| crystal | space group | system | method | remark | result |
|---|---|---|---|---|---|
| BaZrAg | P4/nmm | - | GGA-PBEsol | doubtful | intraband plasma frequency ω_p (E ∥ c) 1.491 eV |
| intermetallic SrIrCuZn | #160 | - | GGA-PBEsol | doubtful | intraband plasma frequency ω_p (E ∥ c) 2.655 eV; ρ_0λ along c 40.07 10⁻¹⁶ Ω m² |
| intermetallic Sr₂ZnAl | #160 | - | r²SCAN | doubtful | intraband plasma frequency ω_p (E ∥ c) 2.815 eV |
| intermetallic AgPt | #129 | with the lattice vectors of RuPt | r²SCAN | doubtful | intraband plasma frequency ω_p (E ∥ c) 4.957 eV |
| intermetallic BaScPd₂Ga₂ | #164 | with the lattice vectors of BaYPd₂Ga₂ | GGA-PBEsol | doubtful | intraband plasma frequency ω_p (E ∥ c) 2.611 eV |
| intermetallic BaRh₂Zn | #166 | - | r²SCAN | doubtful | intraband plasma frequency ω_p (E ∥ c) 1.198 eV |
| intermetallic HfNi₂Cu | #119 | - | r²SCAN | doubtful | intraband plasma frequency ω_p (E ∥ c) 3.573 eV |
| ordered Sr₀.₅Ca₁.₅Zn | #123 | - | r²SCAN | doubtful | intraband plasma frequency ω_p (E ∥ c) 3.767 eV |
| intermetallic WCoCuAl | #99 | - | GGA-PBEsol | - | intraband plasma frequency ω_p (E ∥ c) 4.567 eV; ⟨ρλ⟩ (orientational average) 11.99 10⁻¹⁶ Ω m²; resistivity–mean free path product in the basal plane 12.49 10⁻¹⁶ Ω m²; ρ_0λ along c 11.09 10⁻¹⁶ Ω m²; ν_VRH 0.314; isotropic aggregate V_P 5.556 km/s |
| calcium iridium boride (CaIrB) | #187 | - | r²SCAN | doubtful | intraband plasma frequency ω_p (E ∥ c) 2.687 eV |
| intermetallic PtNiAl₂ | #119 | - | GGA-PBEsol | - | intraband plasma frequency ω_p (E ∥ c) 4.123 eV; ⟨ρλ⟩ (orientational average) 13.48 10⁻¹⁶ Ω m²; resistivity–mean free path product in the basal plane 11.53 10⁻¹⁶ Ω m²; ρ_0λ along c 20.35 10⁻¹⁶ Ω m²; ΔE relative to Fm-3m 41.09 meV per atom; ν_VRH 0.370 |
| intermetallic VAu₃ | #139 | - | r²SCAN | not the ground state | intraband plasma frequency ω_p (E ∥ c) 4.335 eV; ⟨ρλ⟩ (orientational average) 12.96 10⁻¹⁶ Ω m²; resistivity–mean free path product in the basal plane 11.86 10⁻¹⁶ Ω m²; ρ_0λ along c 15.91 10⁻¹⁶ Ω m² |
| intermetallic Ru₃AgCu₂ | #123 | - | r²SCAN | doubtful | intraband plasma frequency ω_p (E ∥ c) 3.777 eV |
| intermetallic Mg₃Ru₂Ag | #123 | - | GGA-PBEsol | - | intraband plasma frequency ω_p (E ∥ c) 4.243 eV; ⟨ρλ⟩ (orientational average) 10.29 10⁻¹⁶ Ω m²; resistivity–mean free path product in the basal plane 9.121 10⁻¹⁶ Ω m²; ρ_0λ along c 13.83 10⁻¹⁶ Ω m²; ν_VRH 0.305 |
| BaCaAu2Ag2 | P-3m1 | - | r²SCAN | doubtful | intraband plasma frequency ω_p (E ∥ c) 3.001 eV; ρ_0λ along c 39.85 10⁻¹⁶ Ω m² |
| delafossite CoO₂Pt | - | - | GGA-PBEsol | doubtful: two programs disagree under PBEsol | intraband plasma frequency ω_p (E ∥ c) 0.133 eV; ρ_0λ along c 14480 10⁻¹⁶ Ω m² |
| intermetallic ScHf₂Pt₃ | #123 | - | r²SCAN | doubtful | intraband plasma frequency ω_p (E ∥ c) 4.532 eV |
| TiTaN | P4/nmm | - | r²SCAN | doubtful | intraband plasma frequency ω_p (E ∥ c) 2.682 eV |
| calcium palladium antimonide (CaPd₂Sb) | #166 | - | GGA-PBEsol | doubtful: two programs disagree under PBEsol | intraband plasma frequency ω_p (E ∥ c) 3.301 eV; ρ_0λ along c 24.72 10⁻¹⁶ Ω m² |
| intermetallic SrAu₂Ga | #166 | - | r²SCAN | doubtful: two programs disagree under PBEsol | intraband plasma frequency ω_p (E ∥ c) 2.769 eV; ρ_0λ along c 50.69 10⁻¹⁶ Ω m² |
| intermetallic BaAu₂In | #166 | - | r²SCAN | doubtful | intraband plasma frequency ω_p (E ∥ c) 2.498 eV; ρ_0λ along c 46.80 10⁻¹⁶ Ω m² |
| intermetallic WPtCu | #107 | - | GGA-PBEsol | doubtful | intraband plasma frequency ω_p (E ∥ c) 4.105 eV |
| CHf₂S | #166 | - | r²SCAN | doubtful | intraband plasma frequency ω_p (E ∥ c) 1.602 eV; ρ_0λ along c 78.65 10⁻¹⁶ Ω m² |
| strontium copper germanide (Sr₂CuGe) | #160 | - | GGA-PBEsol | doubtful | intraband plasma frequency ω_p (E ∥ c) 0.770 eV; ρ_0λ along c 139.7 10⁻¹⁶ Ω m² |